Q: What does HSE06 hybrid DFT give for a neutral In vacancy in Ba₂InOSr in P4/mmm (40-atom cell)?
A: The DOS within ~0.4 eV of E_F is 0.458 states/eV per atom.

Task: estimate the HSE06 hybrid DFT result for MoNb₃ in Fm3̄m.
Answer: DOS within ~0.4 eV of E_F 0.952 states/eV per atom